First-principles data

- Ge2 Si1 Ti3 Zr3 (P31m, #157), Sb-on-Ge substitution (SbGe), 1 out of 12: DFT-HSE06 electronic DOS in a window of about ±0.4 eV centered on the Fermi energy 0.438 states/eV per atom
- Mg3N2 (Ia-3), Ru substituting for Mg, 1 in 24: DFT-HSE06 substitutional energy 4.17 eV
- F6 Mo1 Na1 Tl2 (Fm-3m, #225), In-on-Tl substitution (InTl), 1 out of 6: DFT-PBEsol computed largest energy gap near the Fermi level 0.709 eV, computed HOMO-LUMO energy gap ΔEHL 0.709 eV
- MgTiCuIn (P4mm): PET-OMat-S (machine-learned potential) K0 76 GPa
- ordered Cd0.8Zn0.2S0.2Te0.8(11-20) surface (R3m, #160), thickness t = 8.9 Å: vdW-DF2 computed direct gap Eg,dir 1.211 eV
- calcium tungstate (CaWO4) (C2/c, #15), neutral W vacancy (VW), 24-atom supercell: DFT-PBEsol computed largest energy gap near the Fermi level 2.376 eV, computed HOMO-LUMO energy gap ΔEHL 0.726 eV
- C2 W1 Y1(110) surface (Pnma, #62), thickness t = 7.2 Å: mTASK electronic DOS in a window of about ±0.2 eV centered on the Fermi energy 0.318 states/eV per atom
- Na2 Sc1 Se4 Y1 (P2/m, #10): DFT-r2SCAN average volume per atom 24.2 Å³/atom